## gaseous LuF3, name: lutetium trifluoride
binary-encounter-Bethe (BEB) theory on G0W0 levels//ωB97X-D3(BJ) results
remark: not checked against measurements
electron-impact TICS at 15 eV: 0.147 Å²
electron-impact TICS at 20 eV: 1.42 Å²
electron-impact TICS at 30 eV: 3.47 Å²
electron-impact TICS at 50 eV: 5.78 Å²
electron-impact TICS at 70 eV: 6.88 Å²
electron-impact TICS at 100 eV: 7.51 Å²

## gaseous GaF3(NHMe2), name: (dimethylamine)trifluorogallium
binary-encounter-Bethe (BEB) theory on G0W0 levels//ωB97X-D3(BJ) results
remark: not checked against measurements
electron-impact TICS at 15 eV: 0.380 Å²
electron-impact TICS at 20 eV: 2.84 Å²
electron-impact TICS at 30 eV: 7.25 Å²
electron-impact TICS at 50 eV: 11.8 Å²
electron-impact TICS at 70 eV: 13.5 Å²
electron-impact TICS at 100 eV: 14.0 Å²

## gaseous FeO2, name: iron dioxide
binary-encounter-Bethe (BEB) theory on Hartree-Fock orbitals with an ωB97M-V threshold results
remark: not checked against measurements; its ionization threshold is unsure; a ground state's spin is unsure
electron-impact TICS at 15 eV: 0.538 Å²

## gaseous HfF2Cl2, name: dichlorodifluorohafnium
binary-encounter-Bethe (BEB) theory on G0W0 levels//ωB97X-D3(BJ) results
remark: not checked against measurements
electron-impact TICS at 15 eV: 0.918 Å²
electron-impact TICS at 20 eV: 3.66 Å²
electron-impact TICS at 30 eV: 7.64 Å²
electron-impact TICS at 50 eV: 11.1 Å²
electron-impact TICS at 70 eV: 12.1 Å²
electron-impact TICS at 100 eV: 12.1 Å²